Calculated properties

Crystal; Symmetry; System; Method; Result
Al1 Ga1 Ru1 Zn1; F-43m, cubic; -; PBEsol; frequency of the lowest Γ-point optical mode (negative values denote imaginary frequencies) 104.5 cm-1
Hf1 S2 Se2 Te1; P-1, triclinic; -; rVV10; "orientationally averaged effective hole mass (harmonic average) 0.183 mₑ; GH 21.44 GPa; Hill-averaged Young's modulus 53.26 GPa; highest Γ-point phonon frequency of the simulation cell 283.4 cm-1; energy relative to the composition-weighted average of HfTeSe4 and HfTeS4 in their C2/m forms 3.901 meV/atom; Poisson's ratio (Voigt–Reuss–Hill average) 0.242"
Al3 B1 P3 Sb1; Pmm2, orthorhombic; -; LDA; computed band gap Eg 0.0 eV
S4 Te1 Zn5; P3m1, trigonal; -2% uniaxial strain parallel to [1-100]; HSE12s; volume per atom 21 Å³ per atom